DFT results

| Formula | Case | Functional | Remark | Result |
|---|---|---|---|---|
| SrTiO<sub>3</sub> (perovskite, 8 f.u. cell, 2 Ba in place of Sr, 2 Zr in place of Ti) | one quasi-random cell, stress-free, space group Cc | DD-PBE0 on r2SCAN+rVV10 geometries | not checked against measurements | theoretical E<sub>g</sub> 4.03 eV |
| planar-constrained hexagonal h-GaN with 16.7% of the cations replaced by Mg and 16.7% by Ti | clamped to the wurtzite phase's (0001) plane at +2% biaxial strain, one quasi-random Ga32Mg8Ti8N48 cell | HSE06 on r2SCAN+rVV10 geometries | this method missed its lab check | theoretical E<sub>g</sub> (counting any defect levels) 2.07 eV |
| polar orthorhombic (Pca21) Hf0.75Zr0.25O2 with Sc on 12.5% of the cation sites and compensating vacancies on 3.12% of the O sites | stress-free, one quasi-random Hf21Zr7Sc4O62 cell, uniform polarization reversal through the tetragonal structure | HSE06 on r2SCAN+rVV10 geometries | - | theoretical E<sub>g</sub> (at the transition state) 5.64 eV |
| Ga–Sc co-doped polar o-phase Hf<sub>0.5</sub>Zr<sub>0.5</sub>O<sub>2</sub> (Pca2_1) with Ga on 3.12% and Sc on 3.12% of cation sites, compensated by vacancies on 1.56% of O sites | stress-free, one quasi-random Hf15Zr15GaScO63 cell | hybrid DFT (HSE06) | not checked against measurements | theoretical E<sub>g</sub> (counting any defect levels) 5.12 eV |
| anatase polymorph of TiO<sub>2</sub> with substitution of 1 Ti by P and 1 O by N in every 16 formula units | lowest arrangement found, stress-free, space group P1 | DD-PBE0 on r2SCAN+rVV10 geometries | not checked against measurements | theoretical E<sub>g</sub> 3.34 eV |
| Ho-doped orthorhombic Pbcn HfO<sub>2</sub> with 6.25% of cation sites doped and charge-compensating O vacancies on 1.56% of O sites | stress-free, one quasi-random Hf30Ho2O63 cell | HSE06 on r2SCAN+rVV10 geometries | not checked against measurements; 4f levels left out | theoretical E<sub>g</sub> (counting any defect levels) 5.00 eV |
| ferroelectric orthorhombic (Pca2_1) ZrO<sub>2</sub> with 1.56% uncompensated oxygen vacancies (per O site) | clamped to the polar phase's (111) plane at -2% biaxial strain, in its own lowest orientation, Zr32O63 cell | HSE06 on r2SCAN+rVV10 geometries | not checked against measurements | theoretical E<sub>g</sub> (counting any defect levels) 2.41 eV |
| lanthanum and phosphorus co-doped Hf<sub>0.5</sub>Zr<sub>0.5</sub>O<sub>2</sub>, antipolar orthorhombic phase (Pbca), at 9.38% and 9.38% of cation sites, respectively | stress-free, one quasi-random Hf13Zr13La3P3O64 cell | HSE06 on r2SCAN+rVV10 geometries | not checked against measurements | theoretical E<sub>g</sub> (counting any defect levels) 5.14 eV |
| planar-constrained hexagonal h-AlN with 16.7% of the cations replaced by Ca and 16.7% by Ti | clamped to the wurtzite phase's (0001) plane at -1% biaxial strain, one quasi-random Al32Ca8Ti8N48 cell | r2SCAN+rVV10 | the same calculation in HSE06 missed its lab check | theoretical E<sub>g</sub> (counting any defect levels) 0.85 eV |
| tetragonal (P42/nmc) ZrO2 with Sr on 3.12% of the cation sites and Nb on 6.25% of the cation sites | stress-free, one quasi-random Zr29Nb2SrO64 cell | hybrid DFT (HSE06) | not checked against measurements; the tetragonal cell is distorted, and is tetragonal only on average | theoretical E<sub>g</sub> (counting any defect levels) 4.98 eV |
| rs-AlN with 8.33 cation% Zn and 8.33 cation% Sn | stress-free, one quasi-random Al40Zn4Sn4N48 cell | r2SCAN+rVV10 | the same calculation in HSE06 missed its lab check | theoretical E<sub>g</sub> (counting any defect levels) 3.69 eV |
| wurtzite GaN alloyed with Zn and Sn at 4.17% and 4.17% of the cation sites, respectively | stress-free, one quasi-random Ga44Zn2Sn2N48 cell | HSE06 on r2SCAN+rVV10 geometries | this method missed its lab check | theoretical E<sub>g</sub> (counting any defect levels) 2.85 eV |
| zb-GaN:Be,Ti with Be on 8.33% and Ti on 8.33% of cation sites | stress-free, one quasi-random Ga40Be4Ti4N48 cell | DFT-PBEsol | the same calculation in HSE06 missed its lab check | theoretical E<sub>g</sub> (counting any defect levels) 2.14 eV |
| 8-formula-unit perovskite BaZrO<sub>3</sub> cell containing 2 Er in place of Zr and 1 vacant O site | lowest arrangement found, stress-free, space group Pmm2 | DFT (LDA) | not checked against measurements; 4f levels left out | theoretical E<sub>g</sub> 2.62 eV |
| antipolar orthorhombic (Pbca) HfO<sub>2</sub> doped with 12.5 cat.% La, charge-compensated by oxygen vacancies on 3.12% of the O sites | clamped to the polar phase's (001) plane at +2% biaxial strain, in its own lowest orientation, one quasi-random Hf28La4O62 cell | r2SCAN+rVV10 | not checked against measurements | theoretical E<sub>g</sub> (counting any defect levels) 4.30 eV |
| Ruddlesden-Popper Sr<sub>5</sub>Ti<sub>4</sub>O<sub>13</sub> with 1 Al_Ti + 1 Nb_Ti in a supercell of 2 formula units | lowest arrangement found, stress-free, space group C2 | DD-PBE0 on r2SCAN+rVV10 geometries | not checked against measurements | theoretical E<sub>g</sub> 3.53 eV |
| bilayer of BiTeCl (Te-Bi-Cl from the bottom) in AbC BaC stacking | sites lettered from the bottom, anions in capitals | HSE06 on r2SCAN+rVV10 geometries | not checked against measurements | theoretical E<sub>g</sub> 1.51 eV |
| V-substituted TiO<sub>2</sub> (rutile phase, 4 V replacing Ti, 1 Ti vacancy, 12 f.u. cell) | lowest arrangement found, stress-free, space group P1 | HSE06 on r2SCAN+rVV10 geometries | not checked against measurements | theoretical E<sub>g</sub> 2.97 eV |
| wurtzite ZnO with Li on 16.7% of the cation sites and Ga on 16.7% of the cation sites | stress-free, one quasi-random Zn32Li8Ga8O48 cell | hybrid DFT (HSE06) | this method missed its lab check | theoretical E<sub>g</sub> (counting any defect levels) 2.26 eV |
| HfO<sub>2</sub>:(Mg,Ta) in the polar Pca2₁ phase, on 6.25% and 12.5% of cation sites respectively | stress-free, one quasi-random Hf26Ta4Mg2O64 cell, uniform polarization reversal with the polar and spacer layers swapping roles | HSE06 on r2SCAN+rVV10 geometries | - | theoretical E<sub>g</sub> (at the transition state) 5.52 eV |
| zb-ZnO:Na,Ga with Na on 16.7% and Ga on 16.7% of cation sites | stress-free, one quasi-random Zn32Na8Ga8O48 cell | HSE06 on r2SCAN+rVV10 geometries | this method missed its lab check | theoretical E<sub>g</sub> (counting any defect levels) 2.28 eV |
| planar-constrained hexagonal h-AlN with 16.7% of the cations replaced by Mg and 16.7% by Zr | clamped to the wurtzite phase's (0001) plane at -1% biaxial strain, one quasi-random Al32Mg8Zr8N48 cell | DFT (LDA) | the same calculation in HSE06 missed its lab check | theoretical E<sub>g</sub> (counting any defect levels) 0.59 eV |
| tetragonal (P42/nmc) ZrO2 with Al on 3.12% of the cation sites and H on 1.56% of the anion sites | stress-free, one quasi-random Zr31AlO63H cell | DFT (r2SCAN) | not checked against measurements | theoretical E<sub>g</sub> (counting any defect levels) 4.55 eV |
| Y/Mo co-doped tetragonal ZrO<sub>2</sub> (P42/nmc) with 6.25% Y and 3.12% Mo on the cation sites | stress-free, one quasi-random Zr29Y2MoO64 cell | HSE06 on r2SCAN+rVV10 geometries | not checked against measurements | theoretical E<sub>g</sub> (counting any defect levels) 3.79 eV |
| Pca2₁ Hf<sub>0.5</sub>Zr<sub>0.5</sub>O<sub>2</sub> with 6.25% Ca on cation sites, compensated by vacancies on 3.12% of O sites | clamped to the polar phase's (111) plane at +2% biaxial strain, in its own lowest orientation, one quasi-random Hf15Zr15Ca2O62 cell | DFT (LDA) | not checked against measurements | theoretical E<sub>g</sub> (counting any defect levels) 3.60 eV |
| wurtzite AlN alloyed with In and Gd at 4.17% and 4.17% of the cation sites, respectively | stress-free, one quasi-random Al44In2Gd2N48 cell, lowest unconstrained path found for polarization reversal in 48 formula units | HSE06 on r2SCAN+rVV10 geometries | 4f levels left out | theoretical E<sub>g</sub> (at the transition state) 4.37 eV |
| tetragonal (P42/nmc) Hf0.25Zr0.75O2 with Y on 6.25% of the cation sites and compensating vacancies on 1.56% of the O sites | stress-free, one quasi-random Zr23Hf7Y2O63 cell | DFT-PBEsol | not checked against measurements | theoretical E<sub>g</sub> (counting any defect levels) 4.03 eV |
| o-ZrO<sub>2</sub> (Pca2₁, polar) | (101) film at +2% biaxial strain, lowest unconstrained path found for polarization reversal in 32 formula units | HSE06 on r2SCAN+rVV10 geometries | - | theoretical E<sub>g</sub> (at the transition state) 5.67 eV |
| planar-constrained hexagonal h-AlN with 12.5% of the cations replaced by Zn and 12.5% by Sn | stress-free, one quasi-random Al36Zn6Sn6N48 cell | DFT (r2SCAN) | the same calculation in HSE06 missed its lab check | theoretical E<sub>g</sub> (counting any defect levels) 1.43 eV |
| perovskite CaTiO<sub>3</sub> with 1 Zn_Ti and 2 Ta_Ti substitutions in 8 formula units | lowest arrangement found, stress-free, space group P1 | DFT-PBEsol | not checked against measurements | theoretical E<sub>g</sub> 1.72 eV |
| polar orthorhombic (Pca21) HfO2 with Y on 12.5% of the cation sites, Ge on 6.25% of the cation sites and compensating vacancies on 3.12% of the O sites | stress-free, one quasi-random Hf26Y4Ge2O62 cell | hybrid DFT (HSE06) | not checked against measurements | theoretical E<sub>g</sub> (counting any defect levels) 5.44 eV |
| rs-GaN with 4.17 cation% Sr and 4.17 cation% Ti | stress-free, one quasi-random Ga44Sr2Ti2N48 cell | HSE06 on r2SCAN+rVV10 geometries | this method missed its lab check | theoretical E<sub>g</sub> (counting any defect levels) 1.83 eV |